Computed values

We ran PBEsol on the (100) orthorhombic ordered NiGe0.5Si0.5 surface [Pmn2_1, no. 31] (5.0 Å thin film) and found that its vacuum work function is 4.62 eV.